[PBE+D3(BJ)] Pt2SnSe6 in R-3, rhombohedral, neutral Pt_Se, 36-atom host supercell: mean radial shift ⟨Δr⟩ of the defect's first neighbours (negative if inward) = -0.125 angstrom, maximum atomic displacement in the host lattice = 0.256 angstrom
[PBEsol] PdNiSi2 in Pmn21, neutral Si vacancy (site 2 of 2), 32-atom cell: mean radial shift ⟨Δr⟩ of the defect's first neighbours (negative if inward) = -0.017 angstrom, maximum atomic displacement in the host lattice = 0.170 angstrom
[r²SCAN] SnGeSiN4 in Pm, monoclinic, neutral Si_Ge (site 2 of 2), 28-atom host supercell: mean radial shift ⟨Δr⟩ of the defect's first neighbours (negative if inward) = -0.087 angstrom, maximum atomic displacement in the host lattice = 0.132 angstrom
[r²SCAN] Co3IrSi4 in R3, rhombohedral, neutral Co_Ir, 32-atom host supercell: mean radial shift ⟨Δr⟩ of the defect's first neighbours (negative if inward) = -0.057 angstrom, maximum atomic displacement in the host lattice = 0.091 angstrom
[PBEsol] Al4B2As3Sb3 in P3m1, trigonal, neutral As_Sb (next to 3 Al and 1 B), 36-atom host supercell: mean radial shift ⟨Δr⟩ of the defect's first neighbours (negative if inward) = -0.161 angstrom, maximum atomic displacement in the host lattice = 0.163 angstrom
[PBE] GaIn2Sc6N9 in P-31m, trigonal, neutral v_N (site 1 of 3), 36-atom host supercell: mean radial shift ⟨Δr⟩ of the defect's first neighbours (negative if inward) = 0.054 angstrom, maximum atomic displacement in the host lattice = 0.221 angstrom
[PBE] EuGe2-type SrGe2, neutral v_Sr, 27-atom host supercell: mean radial shift ⟨Δr⟩ of the defect's first neighbours (negative if inward) = -0.020 angstrom, maximum atomic displacement in the host lattice = 0.061 angstrom
[PBE] Bi2O2Se in I4/mmm, tetragonal, neutral v_Bi, 25-atom host supercell: mean radial shift ⟨Δr⟩ of the defect's first neighbours (negative if inward) = 0.174 angstrom, maximum atomic displacement in the host lattice = 0.175 angstrom
[r²SCAN] Ba2ZrTiO6 in Fm-3m, neutral Ti vacancy, 40-atom cell: mean radial shift ⟨Δr⟩ of the defect's first neighbours (negative if inward) = 0.126 angstrom, maximum atomic displacement in the host lattice = 0.126 angstrom
[PBE] Ag2CaP2 in I4/mmm, tetragonal, neutral Ca_Ag, 25-atom host supercell: mean radial shift ⟨Δr⟩ of the defect's first neighbours (negative if inward) = 0.088 angstrom, maximum atomic displacement in the host lattice = 0.131 angstrom
[PBEsol] Ga3PAsSb in P3m1, trigonal, neutral v_Sb, 24-atom host supercell: mean radial shift ⟨Δr⟩ of the defect's first neighbours (negative if inward) = -0.284 angstrom, maximum atomic displacement in the host lattice = 0.504 angstrom
[PBE] ordered Ga0.5Al0.5N in P3m1, trigonal, neutral v_Ga, 36-atom host supercell: mean radial shift ⟨Δr⟩ of the defect's first neighbours (negative if inward) = 0.164 angstrom, maximum atomic displacement in the host lattice = 0.198 angstrom
[PBE] InGaN2 in P-4m2, neutral In vacancy, 32-atom cell: mean radial shift ⟨Δr⟩ of the defect's first neighbours (negative if inward) = 0.137 angstrom, maximum atomic displacement in the host lattice = 0.153 angstrom
[r²SCAN] TaTi3Si3Ge in Pmm2, neutral Si-on-Ti antisite (site 3 of 3), 32-atom cell: mean radial shift ⟨Δr⟩ of the defect's first neighbours (negative if inward) = 0.041 angstrom, maximum atomic displacement in the host lattice = 0.382 angstrom
[PBEsol] Nb3Ta2ZrN6 in Cm, monoclinic, neutral v_N (next to 3 Nb and 3 Ta), 36-atom host supercell: mean radial shift ⟨Δr⟩ of the defect's first neighbours (negative if inward) = -0.008 angstrom, maximum atomic displacement in the host lattice = 0.041 angstrom
[PBE] Zn5MgO6 in P31m, trigonal, neutral v_Zn (site 1 of 2), 36-atom host supercell: mean radial shift ⟨Δr⟩ of the defect's first neighbours (negative if inward) = 0.222 angstrom, maximum atomic displacement in the host lattice = 0.244 angstrom
[PBE] GaIn5P6 in P3m1, trigonal, neutral Ga_In (site 3 of 5), 36-atom host supercell: mean radial shift ⟨Δr⟩ of the defect's first neighbours (negative if inward) = -0.137 angstrom, maximum atomic displacement in the host lattice = 0.160 angstrom
[rVV10] Ge4SSeTe2 in Pm, neutral Te vacancy (site 1 of 2), 32-atom cell: mean radial shift ⟨Δr⟩ of the defect's first neighbours (negative if inward) = -0.563 angstrom, maximum atomic displacement in the host lattice = 0.618 angstrom
[PBE] sulvanite-type TaCu3Se4 in P-43m, cubic, neutral Cu_Ta, 32-atom host supercell: mean radial shift ⟨Δr⟩ of the defect's first neighbours (negative if inward) = -0.036 angstrom, maximum atomic displacement in the host lattice = 0.060 angstrom
[PBE] MoTiN2 in P3m1, trigonal, neutral v_Mo (site 1 of 2), 32-atom host supercell: mean radial shift ⟨Δr⟩ of the defect's first neighbours (negative if inward) = 0.086 angstrom, maximum atomic displacement in the host lattice = 0.272 angstrom
[r²SCAN] Hf3CN2 in P21/m, neutral C vacancy, 24-atom cell: mean radial shift ⟨Δr⟩ of the defect's first neighbours (negative if inward) = 0.053 angstrom, maximum atomic displacement in the host lattice = 0.066 angstrom
[PBE] MgNiF4 in Cmmm, neutral F vacancy (next to 1 Mg and 2 Ni), 24-atom cell: mean radial shift ⟨Δr⟩ of the defect's first neighbours (negative if inward) = 0.029 angstrom, maximum atomic displacement in the host lattice = 0.194 angstrom
[PBEsol] D03 W3Ta, neutral W_Ta, 32-atom host supercell: mean radial shift ⟨Δr⟩ of the defect's first neighbours (negative if inward) = -0.016 angstrom, maximum atomic displacement in the host lattice = 0.016 angstrom
[PBEsol] Li3CrO4 in Pmn21, neutral Li vacancy (site 2 of 2), 32-atom cell: mean radial shift ⟨Δr⟩ of the defect's first neighbours (negative if inward) = 0.140 angstrom, maximum atomic displacement in the host lattice = 0.201 angstrom